First-principles data

With vdW-DF-cx, we obtain for intermetallic Sc5HfMn4 (P4/mmm, no. 123) a N(E) within ~0.2 eV of E_F of 1.775 states/eV per atom, a spin polarization near the Fermi level of -54.75 % and a highest spin moment of any atom of 3.152 Bohr magnetons.
With SOGGA, we obtain for stannite Cu2CdGeSe4 (I-42m, no. 121) ((100) in-plane biaxial strain of -4.5%, no out-of-plane cell relaxation) an energy relative to the unstrained structure of 46.21 meV/atom and a direction-averaged in-plane stress σ_ip (positive for tension) of -7.940 GPa.
With r²SCAN, we obtain for SrSiF6 (R-3, no. 148) (remark: doubtful) a hole conductivity effective mass (directional harmonic mean) of 8.121 m_0.
With r²SCAN, we obtain for intermetallic MgSc2Ir (P4/mmm, no. 123) a bulk modulus B_0 of 72 GPa.
Calculations on scheelite-type ZrGeO4 ((001) in-plane biaxial strain of -1%) with PET-OMat-S (machine-learned potential) yield an energy relative to the unstrained structure of 2.960 meV/atom and a direction-averaged in-plane stress σ_ip (positive for tension) of -4.449 GPa.
With GGA-PBEsol, we obtain for In4AlP4Sb (Imm2) (at 4 GPa) (remark: doubtful) an extinction coefficient at 589 nm of 0.470 and a n(193 nm) of 1.069.
With HSE, we obtain for alpha-ThSi2-type LaSi2 (I4_1/amd, no. 141) a N(E) within ~0.2 eV of E_F of 0.378 states/eV per atom.
With SCAN, we obtain for LaYAl2O6 (lanthanum yttrium aluminum oxide) (R32, no. 155) (remark: doubtful) a hole conductivity effective mass (directional harmonic mean) of 1.037 m_0.
Calculations on Ca8Bi3SbO2 (Amm2, no. 38) with GGA-PBEsol yield an electron band mass of 0.20 m_0.
Calculations on Na2HgF6 (sodium mercury fluoride) (Fm-3m, no. 225) with r²SCAN yield a N(E) within ~0.2 eV of E_F of 0.736 states/eV per atom.
Calculations on C6H10BrNPbS2 (P-1, no. 2) with r2SCAN+D3(BJ) (remark: doubtful) yield a hole conductivity effective mass (directional harmonic mean) of 2.329 m_0.
Calculations on intermetallic Ca3ScPt4 (P4/mmm, no. 123) with r²SCAN yield a calculated band-gap energy of 0.00 eV.
Calculations on intermetallic ThBi (R-3m, no. 166) with GGA-PBEsol yield a ρ_calc of 12.24 g/cm^3, a nearest-neighbor distance averaged over all atoms of 3.358 Å, a unit-cell parameter a of 3.627 Å, a c-axis length of 15.75 Å and a minimum Bi–neighbor distance d_min of 3.358 Å.
Calculations on NiWSb2 (nickel tungsten antimonide) (P6_3/mmc, no. 194) with PET-OMat-S (machine-learned potential) yield a VRH shear modulus G of 46.08 GPa, a VRH Young's modulus of 122.8 GPa, a second-order elastic constant C11 of 153.9 GPa, a second-order elastic constant C12 of 90.70 GPa, a second-order elastic constant C13 of 109.8 GPa and a second-order elastic constant C33 of 181.1 GPa.
Calculations on Sr2CuGaO3S (P4/nmm, no. 129) (strained +1.8% in shear between [001] and [110]) with GGA-PBEsol yield an electron band mass of 0.26 m_0.
With HSE, we obtain for TaZr4W5 (P4/mmm) a ΔE_f of 0.30 eV/atom.
With SOGGA, we obtain for LiBiSi2O6 (R3, no. 146) an average volume per atom of 9.1 Å3/atom.
Calculations on Zn4SbP3Cl4 (Cm, no. 8) with r2SCAN+D3(BJ) yield an average volume per atom of 23.0 Å3/atom.
With AM05, we obtain for CaAgTeF (P4/nmm) (-0.5% uniaxial strain along [001]) (remark: doubtful) a hole conductivity effective mass (directional harmonic mean) of 0.423 m_0.
With SevenNet-l3i5 (machine-learned potential), we obtain for TaSi3C4 (R3m, no. 160) a VRH shear modulus G of 93.63 GPa, a VRH Young's modulus of 241.1 GPa, a second-order elastic constant C11 of 353.4 GPa, a second-order elastic constant C12 of 118.5 GPa, a second-order elastic constant C13 of 92.03 GPa and a second-order elastic constant C33 of 392.7 GPa.
With MACE-MPA-0 (machine-learned potential), we obtain for FeCo2Al (P4/mmm) a second-order elastic constant C44 of 140.7 GPa, a Poisson's ratio from the Hill-averaged bulk and shear moduli of 0.281, a longitudinal sound velocity v_l (polycrystalline) of 6.682 km s⁻¹, a transverse elastic wave velocity in the polycrystal of 3.686 km s⁻¹ and a Debye temperature from elastic constants of 539.5 K.
Calculations on Ca2AsI (P3m1) (+3.38% shear strain between [0001] and [1-100]) with r²SCAN yield a calculated minimum vertical band gap of 2.500 eV.
With v2-sregTM, we obtain for ZrMo2SnSe8 (zirconium molybdenum tin selenide) (P2/m, no. 10) (under 1 GPa pressure) a calculated band-gap energy of 0.00 eV.
With DFT-LDA, we obtain for intermetallic Ti5Co4Al (P4/mmm, no. 123) (remark: doubtful: it relaxed to a cell whose proportions differ from the given one's by over 8%) a lowest zone-centre optic mode frequency (negative when imaginary) of 55.27 cm^-1.